Computed values

Calculations on the reaction GeH4(g) + Cl* → H* + GeH3Cl(g) (exchange with a surface group; the two bonds swap partners) at a surface Si atom on Cl-covered Si(001)-2×1, strained by −1.5% in its plane (2.29 nm² cell) with rev-vdW-DF2//r2SCAN+rVV10 (remark: not checked against measurements; includes a rearrangement after desorption) yield an overall energy barrier including desorption (largest rise from any state to a later one) of 1.58 eV.
Calculations on the etch step *Rh + *F → RhF(g) (the Rh is an adatom, and takes F from the terrace) on Rh(111) with 1.0 F/nm² on the terrace (0.99 nm² cell) with RPBE//r2SCAN+rVV10 (remark: not checked against measurements; its electronic state is in doubt; r2SCAN+rVV10's magnetism here may be an artefact; the open-shell product is less sure; the saddle may be that of another motion) yield an overall barrier including desorption (largest rise from any state to a later one) of 2.84 eV.
With rev-vdW-DF2//r2SCAN+rVV10, we obtain for the etch step (*O)SiF3 + HF(g) + HF(g) → *OH + HF(g) + SiF4(g) (HF breaking the last Si-O back bond, with a second HF as the proton's relay; once the site has reacted with 2 HF) on amorphous SiO2 slab with an areal density of 4.1 OH per nm² (at a site where one Si atom starts bonded to F at 1.56, F at 1.57, F at 1.57, O at 1.60 Å, 1.45 nm² cell) (remark: r2SCAN+rVV10 missed its lab check on barriers; a better way to the gas may need less; a higher saddle may lie on the way; one patch of a glass that a learned potential made; one site of one small amorphous model; the surface is metastable, as it has a lower form) an overall barrier including desorption (largest rise from any state to a later one) of 0.88 eV.